DFT results

AM05 predicts that AgCo3Mo2 [P-6m2, hexagonal] has a mean density of states in a window of roughly ±0.2 eV centred on E_F of 1.051 states/eV per atom, a near-E_F spin polarization of -8.55 % and a highest spin moment of any atom of 0.910 μB.

SCAN predicts that AlP [I4mm] has a mean density of states in a window of roughly ±0.2 eV centred on E_F of 0.264 states/eV per atom and a Fermi velocity averaged over the Fermi surface of 6.693 10⁵ m/s.

r2SCAN+SOC predicts that In2GaZnAu4Ba2 [C222, orthorhombic] has a mean density of states in a window of roughly ±0.2 eV centred on E_F of 0.525 states/eV per atom.

HSE06+D3(BJ) predicts that Hf2TiSe3Te3 [P3m1] (+4.5% uniaxial strain along [11-20], other dimensions held) has a mean density of states in a window of roughly ±0.2 eV centred on E_F of 0.149 states/eV per atom, a strain energy per atom of 15.19 meV per atom and a longitudinal stress in uniaxial tension (+) or compression (−) of 4.313 GPa.

DFT (LDA) predicts that Ge2SiC [Pmm2] (-1.5% biaxial strain in the (001) plane) has a mean density of states in a window of roughly ±0.2 eV centred on E_F of 0.233 states/eV per atom and a Fermi velocity averaged over the Fermi surface of 9.140 10⁵ m/s.

HSE06+D3(BJ) predicts that ordered InSbS1.5Te1.5 [R-3m, rhombohedral] (remark: doubtful) has a mean density of states in a window of roughly ±0.2 eV centred on E_F of 0.175 states/eV per atom.

SCAN+rVV10 gives Sn2CuAg [P4/mmm, tetragonal] a mean density of states in a window of roughly ±0.2 eV centred on E_F of 0.306 states/eV per atom and a Fermi velocity averaged over the Fermi surface of 10.25 10⁵ m/s.

r2SCAN-L gives NiPd2Ta [P4/mmm, tetragonal] a mean density of states in a window of roughly ±0.2 eV centred on E_F of 1.364 states/eV per atom, a Fermi velocity averaged over the Fermi surface of 1.931 10⁵ m/s, a near-E_F spin polarization of 39.33 % and a highest spin moment of any atom of 0.330 μB.

DFT-r2SCAN gives Cu2Ca [Imma, orthorhombic] (fixed CaAu2 cell) a mean density of states in a window of roughly ±0.2 eV centred on E_F of 0.398 states/eV per atom.

MN15-L gives ordered Mo1.5W0.5N [Pmm2, orthorhombic] a mean density of states in a window of roughly ±0.2 eV centred on E_F of 0.349 states/eV per atom.

r2SCAN+SOC gives In2Au5Ag [I4/mmm, tetragonal] a mean density of states in a window of roughly ±0.2 eV centred on E_F of 0.289 states/eV per atom.

DFT-PBEsol gives Ga3RuAl2 [R-3m, rhombohedral] (fixed Mg2RuGa3 cell) a mean density of states in a window of roughly ±0.2 eV centred on E_F of 0.552 states/eV per atom, an isotropically averaged Drude plasma energy of 4.797 eV, an intraband plasma frequency ω_p (E ∥ ab) of 5.202 eV, a ħω_p,c of 3.862 eV, an orientation-averaged ρλ product of 11.18 10⁻¹⁶ Ω m² and a basal-plane ρλ of 9.648 10⁻¹⁶ Ω m².